Calculated properties

## film of cubic CdS(110) on tetragonal ScVO$_4$(101)
r²SCAN+rVV10 with HSE06 band edges results
ΔE$_v$ (CdS relative to ScVO$_4$): 1.80 eV
ΔE$_c$ (CdS relative to ScVO$_4$): -0.226 eV

## P63/mmc Nd(0001) on I41/a CaZnF4(112)
r²SCAN+rVV10 results
shortest interfacial contact distance: 2.44 Å
potential step due to the interface dipole: 0.277 eV

## P63/mmc RhTe(10-10) on I-42d AgAlTe2(101)
r²SCAN+rVV10 results
shortest interfacial contact distance: 2.68 Å
potential step due to the interface dipole: 0.173 eV

## Zr3SiC [Cmcm]
r2SCAN results
cell volume per atom: 17 A^3/atom

## bct In(101) on top of D019 Ti$_3$Al(0001)
r²SCAN+rVV10 results
ideal work of separation: 2.46 J/m2
shortest interfacial contact distance: 2.65 Å
contact potential V$_c$: -0.398 eV

## 2L-BiOCl
r²SCAN+rVV10 results
remark: this method failed a lab check: normal stiffness
out-of-plane interlayer force constant per unit area: 73.2 GPa/nm

## body-centered cubic Ag$_3$PO$_4$(100) on top of hexagonal SrCuAs(10-10)
r²SCAN+rVV10 results
ideal work of separation: 1.81 J/m2
shortest interfacial contact distance: 2.11 Å
potential step due to the interface dipole: 2.15 eV

## film of NaCl-type TmN(100) on trirutile MgSb$_2$O$_6$(001), coincidence cell 2
r²SCAN+rVV10 with HSE06 band edges results
remark: 4f levels left out
ΔE$_v$ (TmN relative to MgSb$_2$O$_6$): 1.96 eV
ΔE$_c$ (TmN relative to MgSb$_2$O$_6$): -0.377 eV

## interface between Hf$_3$Zr and a-Al$_2$O$_3$
r2SCAN results
remark: a learned potential made the glass
metal work function after separation from the dielectric: 3.45 eV
unrelaxed W$_{ad}$: 4.26 J/m2

## 3C-Ag(111) on top of rhombohedral CaMgC$_2$O$_6$(21-34)
r²SCAN+rVV10 results
remark: this method failed a lab check: work of separation
ideal work of separation: 0.505 J/m2

## K$_{0.5}$Ag$_{0.5}$NbO$_3$/KSbO$_3$ interface grown on SrTiO$_3$(001)
a dielectric-dependent hybrid + spin-orbit coupling results
remark: this method failed a lab check: barrier for electrons
ΔE$_c$ (KSbO$_3$ relative to K$_{0.5}$Ag$_{0.5}$NbO$_3$): -2.04 eV

## cubic YMg(110) on top of orthorhombic AlInN$_2$(100) [wurtzite (11-20)]
r²SCAN+rVV10 results
shortest interfacial contact distance: 2.10 Å
potential step due to the interface dipole: 0.256 eV

## Zr5Si3 on InGaAs2(001)
r2SCAN results
interfacial energy: 0.0292 J/m2

## Fd-3m ZnGa2O4(110) on Fd-3m C(110), fit 2
r²SCAN+rVV10 results
shortest interfacial contact distance: 1.42 Å

## cubic Cs$_2$TeBr$_6$(111) on top of trigonal CaCd$_2$As$_2$(0001)
r²SCAN+rVV10 results
ideal work of separation: 0.389 J/m2
shortest interfacial contact distance: 3.02 Å
potential step due to the interface dipole: -0.429 eV

## orthorhombic NiSi(111) on top of cubic GaSb(100)
r²SCAN+rVV10 results
shortest interfacial contact distance: 2.37 Å
potential step due to the interface dipole: 0.256 eV